DFT results

Q: What does HSE06 (relaxed in HSE06) give for nitrogen incorporated in place of oxygen in the amorphous InGaZnO₄ network (on a host O site, original nearest neighbours Ga (1.83 Å), Ga (1.85 Å) and Zn (1.96 Å)) (remark: a learned potential made the glass; not checked against measurements, and a related check on crystals missed; one site in one model)?
A: The energy of the oxygen vacancy filling reaction with half a molecule of N₂ (defect charge 0 unfilled and -1 filled, Fermi level at the conduction band minimum, negative if favoured) is 0.08 eV and the energy of the oxygen vacancy filling reaction with half a molecule of N₂ (defect charge +2 unfilled and -1 filled, Fermi level at the conduction band minimum, negative if favoured) is 0.00 eV.

Task: estimate the HSE06 ΔSCF on r2SCAN+rVV10 geometries result for an N atom (in C11H25HfN3; bonded to H, 2 C and Hf; donating an H bond to O; N-C 1.47 to 1.48 Å, N-Hf 2.31 Å) of reacted HfCp(NMe2)3 (turned into C11H25HfN3 (with H2 from the slab, on O)) on α-quartz SiO2(0001) with 9.7 geminal silanols per nm² (coverage 0.70 per nm²) (remark: not checked against measurements; other products may be lower).
Answer: N 1s binding energy shift vs. N bound to 2 C and Hf in HfCp(NMe2)3 vapor 2.75 eV

Q: What does optB88-vdW//r2SCAN+rVV10 give for the reaction Ru(acac)2(CO)2 → Ru(acac)2(CO)* + CO* (Ru(acac)2(CO)2 = bis(acetylacetonato)dicarbonylruthenium) on clean Ru(0001) (supercell area of 1.57 nm²) (remark: r2SCAN+rVV10 missed its lab check on barriers)?
A: The ΔE‡ relative to the separated reactants is -2.87 eV.

Q: What does HISS give for interstitial Mo in monoclinic HfO2 [P21/c] (net spin 1 μB at charge +3 and 2 μB at charge +2, in a metastable form at charge +2) (remark: a lower electronic state was found; such values missed their lab check)?
A: The luminescence band width at 0 K for capture of an electron by the defect with charge +3 is 0.47 eV.

Task: estimate the r2SCAN on r2SCAN+rVV10 geometries result for a surface Mo atom (bonded to 10 Mo, and to 2 F and N of the adsorbate; 0.1 Å above the adsorbate-free surface's top heavy atom) beside reacted NF3 (split into N (on Mo) and 3 × F (on Mo)) on bare Mo(110) (coverage 0.89 per nm²) (remark: other products may be lower).
Answer: net Bader charge of the molybdenum atom in the ground state 0.58 e and Q_Bader of Mo (final state, incl. core-hole charge) 0.17 e